Simulation summary

Crystal	Space group	System	Theory	Remark	Result
fluorinated w-ZnO(10-10) (11.9 F/nm²)	-	ligand transfer F* + In(CH3)3 → CH3* + InF(CH3)2, which hands CH3 to a top Zn atom (originally bonded to 4 F and 1 O), 1.34 nm² slab cell	HSE06-D3(BJ)//r2SCAN+rVV10	r2SCAN+rVV10 missed its lab check on barriers; a higher saddle may lie on the way; the barrier may be largely the molecule's release from another site; the surface is metastable, as it has a lower form	activation barrier (from the adsorbed state) 0.29 eV; transition-state energy (relative to the separated reactants) -0.59 eV; reverse barrier (from the adsorbed products) 0.64 eV; overall barrier (largest rise from any state to a later one, desorption included) 1.55 eV
the gas-phase dissociation In(CF3)3⁻ → In(CF3)2 + CF3⁻	-	-	ωB97M-V//ωB97X-D3(BJ)	not checked against measurements	dissociation energy at 0 K 3.14 eV
GaN, layered hexagonal, buckling suppressed by constraint, Er dopant on 16.7% of cation sites	-	no applied stress, one SQS realization with cell contents Ga40Er8N48	HSE06 on r2SCAN+rVV10 geometries	this method missed its lab check; 4f levels left out	theoretical band gap (counting any defect levels) 2.35 eV
W (110), bare	-	tetrakis(dimethylamido)hafnium adsorbed on a full inhibitor layer of chlorotrimethylsilane (bound by SiMe3Cl → SiC3H9* + Cl*; 2.0 per nm²), less one molecule per cell,, in-plane cell area 1.48 nm²	transition-state theory on r2SCAN+rVV10	not checked against measurements; the inhibitors move aside, over an unknown barrier; with estimated vibrations	Arrhenius activation energy of molecular desorption (250 °C) 2.49 eV; log10 of the prefactor of molecular desorption in s⁻¹ (250 °C) 23.7; log10 of the rate constant of molecular desorption in s⁻¹ (150 °C) -6.0; log10 of the rate constant of molecular desorption in s⁻¹ (250 °C) -0.3; log10 of the rate constant of molecular desorption in s⁻¹ (350 °C) 3.5
electron-impact cracking of MnI(CO)5 gas to Mn(CO)5⁺ + I + 2e⁻	-	-	ωB97M-V//ωB97X-D3(BJ)	not checked against measurements; far from the other functionals	thermochemical threshold energy at 0 K 9.45 eV
amorphous InGaZnO4 of low density (5.53 g/cm³)	-	Zn atom (bonded to 4 O; 3.62 Å from the defect) at an O vacancy (charge 0; the missing O was bonded to 2 In and 1 Ga; nearest metals Ga at 1.2 Å, In at 1.8 Å, In at 2.6 Å, Ga at 3.3 Å and Zn at 3.6 Å)	r²SCAN	such values missed their lab check; a learned potential made the glass	quadrupole coupling C_Q of ⁶⁷Zn 20.0 MHz; field-gradient asymmetry η 0.62
amorphous InGaZnO_x (In/Ga/Zn molar ratio 1/3/2)	-	In atom (bonded to 5 O at 2.02 to 2.27 Å), quenched structure 5, no defects	r2SCAN with semicore states	such values missed their lab check, which had only other elements; a learned potential made the glass	quadrupole coupling C_Q of ¹¹⁵In -336 MHz
amorphous In2O3	-	O atom (bonded to 3 In; to 4 In without the defect; 3.66 Å from the defect) at an O vacancy holding two H (charge +2; as one H on metal and a hydroxyl; the missing O was bonded to 4 In; nearest metals In at 2.1 Å, In at 2.5 Å, In at 2.8 Å, In at 2.9 Å and In at 3.5 Å)	HSE06 on r2SCAN geometries	such values missed their lab check; a learned potential made the glass	quadrupole coupling C_Q of ¹⁷O 2.48 MHz
interstitial B at the (114)[1-10] symmetric tilt grain boundary in C11b WSi2	-	one solute atom per 0.82 nm²	RPBE	not checked against measurements	Rice-Wang change in the work of separation per solute atom (negative if embrittling) (solute at its most stable site on either fracture surface) -0.99 eV
reaction Al(acac)I* → AlI* + acac* on Al-terminated θ-CuAl2(001)	-	acac: acetylacetonate	harmonic transition-state theory on r2SCAN+rVV10//rev-vdW-DF2	the same calculation in rev-vdW-DF2 missed its lab check on barriers; the surface itself rearranges	log10 of the forward rate constant in s⁻¹ (200 °C) 0.0; log10 of the forward rate constant in s⁻¹ (300 °C) 2.2; log10 of the forward rate constant in s⁻¹ (400 °C) 3.8; log10 of the backward rate constant in s⁻¹ (300 °C, per site at unit coverages) 6.1
HfZrO4	Cmmm	nitrogen incorporated on the oxygen sublattice, occupying the 4g lattice site, which has 1 hafnium and 2 zirconium nearest neighbours at 2.10 Å on average	HSE	not checked against measurements	zero phonon line (electron capture at charge 0) 3.46 eV; relaxation energy (electron capture at charge 0) 1.33 eV; mean phonon energy (electron capture at charge 0) 54 meV; lower bound on the Huang Rhys factor (electron capture at charge 0) 24.7; classical barrier to nonradiative capture (electron capture at charge 0) 0.85 eV; emission peak if radiative (electron capture at charge 0) 2.13 eV
dissociation of adsorbed BHOH into adsorbed BOH and H on Mo(321)	-	-	rev-vdW-DF2	not checked against measurements	reaction energy (each species adsorbed separately) -0.31 eV
tetragonal (P42/nmc) HfO2 with Si on 6.25% of the cation sites	-	clamped to the polar phase's (001) plane at +2% biaxial strain, in its own lowest orientation, one quasi-random Hf30Si2O64 cell	GGA-PBEsol	the same calculation in r2SCAN+rVV10 missed its lab check; the tetragonal cell is distorted, and is tetragonal only on average	mean static permittivity (at fixed strain) 20.7; static permittivity normal to the film (at fixed strain, with its fourfold axis in the film's plane) 22.9; lowest principal static permittivity (at fixed strain) 17.7; middle principal static permittivity (at fixed strain) 21.4; highest principal static permittivity (at fixed strain) 23.1
amorphous In-Ga-Zn oxide (In:Ga:Zn = 1:4:1)	-	O atom (bonded to 1 In, 1 Ga and 1 Zn at 1.87 to 2.14 Å), defect-free, quenched sample 1	LAK on r2SCAN geometries	such values missed their lab check; a learned potential made the glass	quadrupole coupling C_Q of ¹⁷O 4.69 MHz
α-cristobalite SiO2(101) surface with 4.9 single silanol groups per nm²	-	C atom (in C7H12HfNS; bonded to 3 H and N; one of 2 alike) of the adsorbed product of the step O-Hf(C5H5)(NMe2)2* + H2S → O-Hf(C5H5)(NMe2)(SH)* + HNMe2 (earlier: HfCp(NMe2)3 binds at O-H and loses NMe2 as HNMe2), coverage 0.61 × 10¹⁴ cm⁻²	PBEsol ΔSCF on r2SCAN+rVV10 geometries	not checked against measurements; the product may have lower forms	core-level C 1s binding-energy shift (relative to C bonded to 3 H and N in gaseous HfCp(NMe2)3) 0.26 eV
an isolated pair of neutral F and Ni atoms	-	lowest electronic state found	scalar-relativistic r2SCAN	-	energy of the next electron configuration found above the lowest (0.5 Å apart) 0.69 eV; energy of the next electron configuration found above the lowest (0.6 Å apart) 0.07 eV; energy of the next electron configuration found above the lowest (0.7 Å apart) 0.42 eV; energy of the next electron configuration found above the lowest (0.8 Å apart) 0.24 eV; energy of the next electron configuration found above the lowest (0.9 Å apart) 0.14 eV; energy of the next electron configuration found above the lowest (1 Å apart) 0.40 eV